Calculated properties

At the PBEsol on HSE06 geometries level, the iron interstitial (Fe_i) in wurtzite GaN in P63mc (charge +2, spin 2, about Cs symmetry, nucleus: Ga with 4 N at 1.93 to 1.98 Å, 4.06 Å from the atom with the most spin, mean of 2 alike) shows a ⁶⁹Ga nuclear quadrupole coupling eQV_zz/h of 17.1 MHz and a spin-up minus spin-down electron count in the atom's Voronoi cell of 0.016 electrons.
At the DD-PBE0 on HSE06 geometries level, C on O's site next to N on O's site in beta-Ga2O3 in C2/m (charge 0, spin 1/2, on the O site with 3 Ga at a mean 1.87 Å and the O site with 3 Ga at a mean 1.87 Å, about Cs symmetry, nucleus: Ga with 3 O at 1.83 to 1.84 Å and 1 N at 1.97 Å, 2.75 Å from the atom with the most spin, mean of 2 alike) (remark: this charge is never the stable one) shows a ⁶⁹Ga nuclear quadrupole coupling eQV_zz/h of -19.1 MHz and a spin-up minus spin-down electron count in the atom's Voronoi cell of 0.024 electrons.